| Compound | Symmetry | Case | Method | Remark | Result |
|---|---|---|---|---|---|
| low-cristobalite SiO2(101) (NH2 coverage: 4.9 nm⁻²) | - | band of the antisymmetric C-H stretch of CH3 bonded to N (the lower in wavenumber of 2 such; 3 modes per cell) at the reacting site after the step N-H* + Hf(NEtMe)4 → N-Hf(NEtMe)3* + HNEtMe, slab model with a cell area of 1.6 nm² | PBEsol | such values missed their lab check in r2SCAN+rVV10; one of several forms of this termination; the product may have lower forms | ω_harm (intensity-weighted mean) 2894 1/cm |
| HfZrO4 | Pc, no. 7 | (C(O)–Ta(Hf)) defect complex, polar orthorhombic phase, Hf and Zr in alternate (001) planes, charge -1, at a 4-fold site of O, C1 symmetry, local vibrational mode: the only one, mainly a stretch of Ta-C | HSE06 at r²SCAN's lattice | its lab check passed, but had no case like this | harm. freq. 935 1/cm |
| clean AlAs(110) | - | band of the rock of CH3 bonded to C (the 2nd highest in wavenumber of 3 such; 2 modes per cell) at the reacting site after the step AsH2C(CH3)3(g) → AsHC(CH3)3* + H* (at two bonded surface atoms (bare Al and bare As)), slab model with a cell area of 1.4 nm² | r²SCAN+rVV10 | the product may have lower forms | ω_harm (intensity-weighted mean) 1037 1/cm; harmonic frequency of the deuterated isotopologue (D replacing H) 827 1/cm |
| Si(100)-(2×1), with one OH and one H on each dimer, and every OH on the same side of the row | - | band of the bend of OH bonded to Si (one mode per cell) at the reacting site before the step O-H* + SiMe3(NMe2) → O-SiMe3* + HNMe2, 1.2 nm² cell | rev-vdW-DF2 | - | harm. freq. 881 1/cm |
| MgO | Fm-3m | N on O's site next to Na on Mg's site, charge +3, C1 symmetry, local vibrational mode: the 3rd highest of 3, mainly a stretch of Mg-N | PBEsol at r²SCAN's lattice | its lab check passed, but had no case like this; may lie within the host's longitudinal optical band | harm. freq. 716 1/cm |
| β-Si3N4(0001) with 6.0 NH2/nm² and 6.0 NH/nm² | - | loss peak (mostly the scissor of NH2 bonded to Si) in the infrared difference spectrum (after less before, reacting groups only, field normal to the surface, 20 cm-1 line width) of the step N-HfCl3* + NH3 → N-HfCl2(NH2)* + HCl (earlier: HfCl4 binds at N-H and loses Cl as HCl), slab model with a cell area of 1.5 nm² | r²SCAN+rVV10 | such values missed their lab check in r2SCAN+rVV10; the product may have lower forms | harm. freq. 1554 1/cm |
| InGaZnO4 | P2/m, no. 10 | (Si(Ga)–V(Ga)) defect complex, Ga and Zn ordered in rows, charge -2, C1 symmetry, local vibrational mode: the highest of 4, mainly a stretch of O-Si | RPBE at r²SCAN's lattice | its lab check passed, but had no case like this | harm. freq. 953 1/cm |
| GaAs(110), with one OH on each top Ga and one H on each top As | - | band of the bend of AsH bonded to three Ga (12 modes per cell), 1.4 nm² cell | rev-vdW-DF2 | - | ω_harm (intensity-weighted mean) 520 1/cm |
| Ir(111), with a quarter layer of O in fcc hollows (2×2) | - | band of the symmetric Ir-O stretch of O bonded to three Ir (4 modes per cell), 1.0 nm² cell | PBEsol | such values missed their lab check in r2SCAN+rVV10 | ω_harm (intensity-weighted mean) 529 1/cm |
| 4H-SiC | - | (N(i)–O(i)) defect complex, 4H polytype, charge -1, Cs symmetry, local vibrational mode: the highest of 5, mainly a stretch of C-N | r2SCAN | - | harm. freq. 1271 1/cm; harmonic wavenumber after ¹⁴N → ¹⁵N isotopic substitution at the defect N atom 1244 1/cm; ω_harm (one ¹²C → ¹³C, 1.42 Å from defect N) 1256 1/cm |
| clean Ru(0001) | - | band of the skeletal bend at N bonded to two C and two Ru (mixed with the skeletal bend at Ru bonded to N and 9 Ru; the 3rd highest in wavenumber of 3 such; one mode per cell) at the reacting site before the step NMe2* + H* → HNMe2 (earlier: HNMe2 dissociates at a bond to H), slab model with a cell area of 1.0 nm² | rev-vdW-DF2 | such values missed their lab check in r2SCAN+rVV10 | harm. freq. 296 1/cm |
| zinc-blende BAs | - | (H(i)–H(i)) defect complex, charge 0, C3v symmetry, local vibrational mode: the 2nd highest of 6, mainly a stretch of As-H | RPBE at r²SCAN's lattice | the cell may be too small | harmonic frequency calculated in the 64-atom host supercell with one k-point 2041 1/cm |
| hydroxylated monoclinic HfO2(-111), with 2.3 terminal OH and 2.3 bridging OH per nm² | - | band of the skeletal bend at Mo bonded to five C and O (mixed with the skeletal bend at C bonded to Mo and O; skeletal bend at O bonded to C and Hf; the 2nd highest in wavenumber of 3 such; 2 modes per cell) at the reacting site after the step Mo(CO)6 → Mo(CO)5* + CO, 1.3 nm² cell | r²SCAN+rVV10 | such values missed their lab check in r2SCAN+rVV10; the product may have lower forms | ω_harm (intensity-weighted mean) 613 1/cm; harmonic frequency of the deuterated isotopologue (D replacing H) 613 1/cm |
| hydroxyl-terminated α-Al2O3(0001) (15.3 μ-OH/nm²) | - | band of the umbrella of SiH3 bonded to O (one mode per cell) at the reacting site after the step O-H* + SiH3(NSi2H6) → O-SiH3* + disilazane, slab model with a cell area of 1.4 nm² | PBEsol | such values missed their lab check in r2SCAN+rVV10; the product may have lower forms | harm. freq. 991 1/cm |
| clean Si0.5Ge0.5(001)-2×1 | - | band of the rock of AsH2 bonded to Si (one mode per cell) at the reacting site after the step AsH3(g) → AsH2* + H* (at the two atoms of one dimer (bare Si and bare Si)), 2.5 nm² cell | r²SCAN+rVV10 | the product may have lower forms | harm. freq. 631 1/cm; harmonic frequency of the deuterated isotopologue (D replacing H) 464 1/cm |
| Ge(110) with adsorbed H covering the rest of the surface | - | band of the Ge-H stretch of GeH bonded to three Ge (one mode per cell) at the reacting site after the step GeH3* → GeH* + H2(g) (at two bonded surface atoms (Ge-GeH3 and Ge-H)), slab model with a cell area of 1.4 nm² | r²SCAN+rVV10 | the product may have lower forms | harm. freq. 2066 1/cm; fundamental frequency in the Morse oscillator model 1984 1/cm; harmonic frequency of the deuterated isotopologue (D replacing H) 1471 1/cm |
| rhombohedral perovskite LaAlO3 | - | H(i) center, charge +1, C1 symmetry, local vibrational mode: the 2nd highest of 3, a bend or wag of H across its bond to O | PBEsol at r²SCAN's lattice | - | harm. freq. 1160 1/cm |
| monoclinic Ga2O3 | - | (C(O)–Sn(Ga)) defect complex, charge -1, at a 4-fold site of O and a 6-fold site of Ga, C1 symmetry, local vibrational mode: the only one, mainly a stretch of Ga-C | HSE06 at r²SCAN's lattice | its lab check passed, but had no case like this | harm. freq. 915 1/cm |
| bixbyite In2O3 | Ia-3 | C on O's site next to Zn on In's site, charge +3, C1 symmetry, local vibrational mode: the highest of 3, mainly a stretch of O-C | RPBE at r²SCAN's lattice | its lab check passed, but had no case like this | harm. freq. 1331 1/cm |
| GaN(0001) with 0.75 ML OH and 0.25 ML H2O on the top-layer Ga atoms | - | band of the O-H stretch of OH bonded to Ga (3 modes per cell), slab model with a cell area of 1.0 nm² | PBEsol | the slab has an unscreened polarization field | ω_harm (intensity-weighted mean) 3659 1/cm |
| gaseous As(NH2)⁻ | - | doublet, anion of: amidoarsenic | ωB97X-D3(BJ) | - | harmonic frequency 1 of 6 (lowest to highest) 498 1/cm; harmonic frequency 2 of 6 (lowest to highest) 636 1/cm; harmonic frequency 3 of 6 (lowest to highest) 880 1/cm; harmonic frequency 4 of 6 (lowest to highest) 1567 1/cm; harmonic frequency 5 of 6 (lowest to highest) 3543 1/cm; harmonic frequency 6 of 6 (lowest to highest) 3632 1/cm |